Simulation summary

TaNbB3 in Cmcm
functional: r2SCAN
bulk modulus: 300 GPa

AgBF4 in Pnma
functional: r2SCAN+rVV10
bulk modulus: 49 GPa